Simulation summary

Calculations on one I atom filling a single Si vacancy 5.4 Å beneath the Sc-terminated (010) facet of ScSi (axes c < a < b) with rev-vdW-DF2 yield a height of I above the clean surface's top atoms of -5.01 Å, a displacement of I from the lattice site of 0.38 Å, a distance from I to the nearest Sc of 2.72 Å, a distance from I to the nearest Si of 2.90 Å, a Bader charge of I of -0.98 e and a largest displacement of a host atom of 0.34 Å.